Simulation summary

C₁₀H₂₂MgN₄O₁₆P₄ [P1̄] was studied in LDA (remark: doubtful), where its orientationally averaged effective hole mass (harmonic average) equals 4.578 m_e.
AlCoGa [P4₂/mmc] was studied in AM05, where its ΔE_f equals -0.38 eV atom⁻¹.
Within Stillinger-Weber (force field), ordered Cd₀.₆Zn₀.₄Se₀.₄Te₀.₆ [R3m] is found to have a wavenumber of the lowest-lying optical phonon at the Brillouin zone centre (negative if imaginary) of 34.34 cm^-1.
Within HSE06, AgCdGaSeTe₂ [Cc] (-1.5% biaxial strain in the (100) plane) is found to have a length of lattice vector a of 7.797 Å, a cell parameter along the b axis of 12.90 Å, a c-axis length of 7.584 Å, a calculated density of 5.804 g/cc, an average nearest-neighbour interatomic distance of 2.560 Å and a shortest bond length from Cd to its first coordination sphere of 2.656 Å.
AlKTe₂ [C2/c] was studied in r²SCAN+D3(BJ), where its computed minimum direct band gap equals 2.689 eV.
CS₂Sc₄Se [Imma] (Imma order with 62% unlike pairs) was studied in r²SCAN, where its atomic volume equals 17.2 Å3/atom.
CoIrZr₂ [R3̄m] was studied in OFR2, where its magnetization M equals 0.00 μ_B/atom.
SrPd2In [Pmmn] was studied in SevenNet-l3i5 (machine-learned potential), where its ΔE_f equals -0.65 eV atom⁻¹.
Within MACE-MPA-0 (machine-learned potential), IrTa₄Ti₅ [P4/mmm] is found to have a bulk elastic modulus of 147 GPa.
Within PET-OMat-S (machine-learned potential), Co₅NiPd₂ [R3m] (remark: without LO-TO splitting) is found to have a maximum zone-center phonon frequency (no LO-TO splitting) of 276 cm^-1.
Co₃Cu₂Ni [Amm2] was studied in AM05, where its density of electronic states g(E) within roughly 0.2 eV on either side of the Fermi level equals 1.206 states/eV per atom, its spin polarization near the Fermi level equals -70.65 % and its maximum local spin moment equals 1.617 μ_B.
LiMg₂Sc₂ [I4/mmm] (+2% biaxial strain in the (100) plane) was studied in WC, where its computed VBM–CBM gap equals 0.00 eV.